Calculated properties

## aluminum at a Σ5 (001) twist boundary in body-centered cubic molybdenum, occupying Mo lattice sites, 2.01 solutes per nm²
r²SCAN + Landauer transport results
remark: this method missed its lab check on pure metals' clean boundaries; may not be converged
segregation-induced change in GB specific resistance: 0.070 fΩ m²
areal resistance: 1.19 fΩ m²
mean electron reflectivity: 59.5 %
Landauer conductance per unit area: 0.5002 ×10¹⁵ S/m²

## fcc Cu Σ5 (310)[001] symmetric tilt grain boundary with Ni segregant, occupying Cu lattice sites, 1.24 solutes per nm²
PBEsol + Landauer transport results
remark: the same calculation in r2SCAN missed its lab check on pure metals' clean boundaries; the solute hardly binds there; the solute's site lies off the boundary plane
segregation-induced change in GB specific resistance: 0.017 fΩ m²
areal resistance: 0.169 fΩ m²
mean electron reflectivity: 16.2 %
Landauer conductance per unit area: 0.9609 ×10¹⁵ S/m²

## Al replacing Si at the (113) twin boundary of C54-type TiSi$_2$, 2.79 solute atoms per nm², axes named a < b < c
LAK + Landauer transport results
remark: the same calculation in r2SCAN missed its lab check on pure metals' clean boundaries; may not be converged
segregation-induced change in GB specific resistance: 0.1 fΩ m²
areal resistance: 1.76 fΩ m²
mean electron reflectivity: 51.5 %
Landauer conductance per unit area: 0.2931 ×10¹⁵ S/m²

## interstitial O at the asymmetric 52.2° grain boundary (3 -4 0)/(2 -11 10) (Σ75) in CsCl-type NiAl, site ranked 17 of 141 from the most stable by a learned potential, 0.81 solute atoms per nm²
r²SCAN + Landauer transport results
remark: this method missed its lab check on pure metals' clean boundaries; may depend on the cell's size; may not be converged
segregation-induced change in GB specific resistance: 0.043 fΩ m²
areal resistance: 0.765 fΩ m²
mean electron reflectivity seen from the (3 $\bar{4}$ 0) grain: 43.8 %
mean electron reflectivity seen from the (2 $\bar{1}$1 10) grain: 44.3 %
Landauer conductance per unit area: 0.5761 ×10¹⁵ S/m²

## B at the Σ7 (21-30)[0001] symmetric tilt grain boundary in hcp Ru, interstitial, 1.64 solute atoms per nm²
r²SCAN + Landauer transport results
remark: this method missed its lab check on pure metals' clean boundaries; may not be converged
segregation-induced change in GB specific resistance: 0.044 fΩ m²
areal resistance: 0.620 fΩ m²
mean electron reflectivity: 47.6 %
Landauer conductance per unit area: 0.7683 ×10¹⁵ S/m²

## N impurity in a Σ5(001) twist boundary of FCC Rh, interstitial solute, areal density 1.38 nm⁻²
r²SCAN + Landauer transport results
remark: this method missed its lab check on pure metals' clean boundaries; may not be converged
segregation-induced change in GB specific resistance: 0.031 fΩ m²
areal resistance: 0.429 fΩ m²
mean electron reflectivity: 50.5 %
Landauer conductance per unit area: 1.178 ×10¹⁵ S/m²

## Ti on the Al site at the Σ5 (310)[001] symmetric tilt grain boundary of L1_2 Al$_3$Sc, number of solute atoms per unit GB area = 0.95 nm⁻²
PBEsol + Landauer transport results
remark: the same calculation in r2SCAN missed its lab check on pure metals' clean boundaries; what a magnetic solute adds depends strongly on the functional; the functionals differ on the solute's moment; may not be converged; its magnetic state is unsure
segregation-induced change in GB specific resistance: 0.11 fΩ m²
areal resistance: 1.87 fΩ m²
mean electron reflectivity: 52.1 %
Landauer conductance per unit area: 0.2784 ×10¹⁵ S/m²

## RuAl (CsCl-type) Σ7(321)[$\bar{1}$11] STGB with Cl substituted for Ru, number of solute atoms per unit GB area = 3.0 nm⁻²
r²SCAN + Landauer transport results
remark: this method missed its lab check on pure metals' clean boundaries; the solute changed the boundary's structure; may not be converged
segregation-induced change in GB specific resistance: 0.94 fΩ m²
areal resistance: 2.06 fΩ m²
mean electron reflectivity: 73.8 %
Landauer conductance per unit area: 0.3589 ×10¹⁵ S/m²

## interstitial oxygen impurity at the 61.9° asymmetrical (1 $\bar{5}$ 5)/($\bar{7}$ $\bar{1}$ 1) boundary (Σ = 17) in CoSi$_2$ (fluorite structure), MLIP stability rank 2/77 (rank 1 most stable), solute coverage 0.99 atoms/nm²
LAK + Landauer transport results
remark: the same calculation in r2SCAN missed its lab check on pure metals' clean boundaries; may depend on the cell's size; may not be converged
segregation-induced change in GB specific resistance: 0.26 fΩ m²
areal resistance: 3.35 fΩ m²
mean electron reflectivity seen from the (1 $\bar{5}$ 5) grain: 72.8 %
mean electron reflectivity seen from the ($\bar{7}$ $\bar{1}$ 1) grain: 72.4 %
Landauer conductance per unit area: 0.2165 ×10¹⁵ S/m²

## bcc W Σ7(321)[$\bar{1}$11] symmetric tilt GB with C solute, interstitial solute, areal density 5.32 nm⁻²
LAK + Landauer transport results
remark: the same calculation in r2SCAN missed its lab check on pure metals' clean boundaries; the solute changed the boundary's structure; may not be converged
segregation-induced change in GB specific resistance: 0.79 fΩ m²
areal resistance: 2.17 fΩ m²
mean electron reflectivity: 61.1 %
Landauer conductance per unit area: 0.2819 ×10¹⁵ S/m²

## Mn in fcc Ir (at the Σ7 (321)[$\bar{1}$11] STGB), occupying Ir lattice sites, 3.62 solutes per nm²
PBEsol + Landauer transport results
remark: the same calculation in r2SCAN missed its lab check on pure metals' clean boundaries; what a magnetic solute adds depends strongly on the functional; may not be converged
segregation-induced change in GB specific resistance: 0.114 fΩ m²
areal resistance: 0.838 fΩ m²
mean electron reflectivity: 62.8 %
Landauer conductance per unit area: 0.7500 ×10¹⁵ S/m²

## Mn substituting for Al at the (211) twin boundary in θ-CuAl2, number of solute atoms per unit GB area = 1.36 nm⁻²
PBEsol + Landauer transport results
remark: the same calculation in r2SCAN missed its lab check on pure metals' clean boundaries; may include another fault beside the boundary; what a magnetic solute adds depends strongly on the functional; may not be converged
segregation-induced change in GB specific resistance: 0.127 fΩ m²
areal resistance: 0.994 fΩ m²
mean electron reflectivity: 49.5 %
Landauer conductance per unit area: 0.4983 ×10¹⁵ S/m²